Calculations on O-site Se in ZrSiO<sub>4</sub> (zirconium(IV) silicate) (I4<sub>1</sub>/amd) (1/32 substitution) with DD-RSH-CAM yield a calculated largest eigenvalue gap in the neighborhood of the Fermi level of 5.726 eV and a calculated ε(lowest unoccupied) − ε(highest occupied) of 5.726 eV. When undoped ZrSiO4 (body-centred tetragonal, I41/amd) is measured, the band gap is 6.5 eV (approximate).
Calculations on Au-site Co in LaAuO<sub>3</sub> (P2<sub>1</sub>/m) (1/6 substitution) with PBEsol (remark: doubtful) yield a calculated largest eigenvalue gap in the neighborhood of the Fermi level of 0.585 eV.